Simulation summary

| Crystal | Symmetry | Functional | Formation energy [eV/atom] |
|---|---|---|---|
| WMo | Cmmm | PET-OMat-S (machine-learned potential) | -0.01 |